First-principles data

L12 TiAl3 (space group Pm-3m), -0.5% uniaxial strain along [110] / HSE06 / minimum optical phonon frequency ω_min at the Γ point (imaginary modes negative): 268.4 1/cm
Ag2HgGeS3Te (space group Cm, No. 8), +3% biaxial strain in the (001) plane / SevenNet-0 (machine-learned potential) / minimum optical phonon frequency ω_min at the Γ point (imaginary modes negative): 21.96 1/cm
spinel Ni2GeO4, +2% biaxial strain in the (001) plane, other dimensions held / PET-OMat-S (machine-learned potential) / minimum optical phonon frequency ω_min at the Γ point (imaginary modes negative): 138.4 1/cm
AgZnAlS3 (space group Cm, No. 8) / HSE06 / minimum optical phonon frequency ω_min at the Γ point (imaginary modes negative): 51.88 1/cm
LaAgZn2 (space group F-43m) / MACE-MPA-0 (machine-learned potential) / minimum optical phonon frequency ω_min at the Γ point (imaginary modes negative): 72.61 1/cm
InTeS (space group Cmcm, No. 63), at 4.5 GPa / r²SCAN / minimum optical phonon frequency ω_min at the Γ point (imaginary modes negative): -27.29 1/cm
Nb3Ir (space group Pm-3n, No. 223), +0.5% biaxial strain in the (001) plane / HSE06 / minimum optical phonon frequency ω_min at the Γ point (imaginary modes negative): 120.9 1/cm
CsK3H4 (space group I4/mmm), at 3 GPa / PBEsol / minimum optical phonon frequency ω_min at the Γ point (imaginary modes negative): 37.80 1/cm / relative permittivity εr (electronic contribution, averaged over directions): 3.184 / mean long-wavelength refractive index: 1.784 / Δn (ne − no): -0.008
Ga2AlBP4 (space group Amm2, No. 38) / PBEsol / minimum optical phonon frequency ω_min at the Γ point (imaginary modes negative): 81.99 1/cm
ordered GaTe0.75Se0.25 (space group P3m1, No. 156), at 3 GPa / r2SCAN+D3(BJ) / minimum optical phonon frequency ω_min at the Γ point (imaginary modes negative): 26.45 1/cm
Fr2AuCl5 (space group P4/mmm, No. 123), on the lattice of Fr2CuCl5 / PBEsol / minimum optical phonon frequency ω_min at the Γ point (imaginary modes negative): 39.10 1/cm
Sn2Ge5Si (space group P3m1), +1.5% uniaxial strain along [0001] / PET-OMat-S (machine-learned potential) / minimum optical phonon frequency ω_min at the Γ point (imaginary modes negative): 39.14 1/cm
VTiSiC3 (space group P3m1, No. 156), at 6 GPa / HISS / minimum optical phonon frequency ω_min at the Γ point (imaginary modes negative): 114.5 1/cm
NaGeSb (space group P63mc, No. 186), -1% biaxial strain in the (0001) plane / PET-OMat-S (machine-learned potential) / minimum optical phonon frequency ω_min at the Γ point (imaginary modes negative): 28.32 1/cm
Ru2PtAl3 (space group Cmmm, No. 65), at 1.5 GPa / HSE06 / minimum optical phonon frequency ω_min at the Γ point (imaginary modes negative): 114.5 1/cm
K2ZnCl4 (space group I4/mmm, No. 139) / BEEF-vdW / minimum optical phonon frequency ω_min at the Γ point (imaginary modes negative): 63.47 1/cm
PtS (space group P42/mmc) / PBEsol / minimum optical phonon frequency ω_min at the Γ point (imaginary modes negative): 107.6 1/cm / κl,avg (300 K): 60.03 W/(m·K) / κL perpendicular to c at 300 K: 60.42 W/(m·K) / c-axis lattice thermal conductivity at 300 K: 59.26 W/(m·K) / direction-averaged lattice contribution to the thermal conductivity at 300 K with every element isotopically pure: 62.44 W/(m·K)
Al4PAs2Sb (space group P-42m, No. 111), +1.2% uniaxial strain along [110] / PBEsol / minimum optical phonon frequency ω_min at the Γ point (imaginary modes negative): 80.37 1/cm / κl,avg (300 K): 33.02 W/(m·K) / κL perpendicular to c at 300 K: 32.70 W/(m·K) / c-axis lattice thermal conductivity at 300 K: 33.68 W/(m·K) / direction-averaged lattice contribution to the thermal conductivity at 300 K with every element isotopically pure: 33.58 W/(m·K)
VS2 (space group P63mc, No. 186) / HSE06+D3(BJ) (remark: not the ground state; doubtful) / minimum optical phonon frequency ω_min at the Γ point (imaginary modes negative): 42.55 1/cm
In3GaSe2S2 (space group R3m, No. 160), +3% uniaxial strain along [11-20] / rVV10 / minimum optical phonon frequency ω_min at the Γ point (imaginary modes negative): 19.19 1/cm
ordered Zn0.75Cd0.25Se (space group Amm2, No. 38) / HSE06 / minimum optical phonon frequency ω_min at the Γ point (imaginary modes negative): 22.74 1/cm
Sr2Ca2Bi2S (space group I4/mmm, No. 139) / PET-OMat-S (machine-learned potential) / minimum optical phonon frequency ω_min at the Γ point (imaginary modes negative): 47.05 1/cm
CaAuGe (space group P-6m2, No. 187) / HSE06 / minimum optical phonon frequency ω_min at the Γ point (imaginary modes negative): 103.4 1/cm
Hg3Zn4S7 (space group I-4m2) / Stillinger-Weber (force field) / minimum optical phonon frequency ω_min at the Γ point (imaginary modes negative): 28.58 1/cm